Calculated properties

α-Al2O3 (space group R-3c), Y on Al's site, charge +1, spin 1/2, about C1 symmetry; HSE06; total aluminum spin population: -0.02 electrons; total oxygen spin population: 1.01 electrons; total yttrium spin population: 0.01 electrons